Compound  Symmetry  System  Method  Remark  Calculated band gap [eV]
rhombohedral BGa₃InP₅  R3m  biaxially strained by -2.25% in the (11-20) plane  LDA  doubtful: the gap is so narrow that the bands may be crossed or inverted  0.10
Cu2Pb3Se3Te2  R-3m  -  HSE06  -  0.00
monoclinic Cs₂S₃Si  C2/m  +3% uniaxial strain parallel to [100]  HSE06  -  4.04
rhombohedral Br₆CsOs  R-3m  P = 1 GPa  HSE06  -  1.08
CdI2-type silicon disulfide  -  -  rev-vdW-DF2  -  1.32
monoclinic C₆Cl₆ (hexachlorobenzene)  P2₁/c  +1% (100) biaxial strain, out-of-plane dimension fixed  DD-PBE0  -  6.18
monoclinic C₁₀H₄Bi₂S₂  P2₁/c  -  PBEsol+D3  -  0.00
Mn2Fe3Pt2Co  Pmm2  -  PBEsol  -  0.00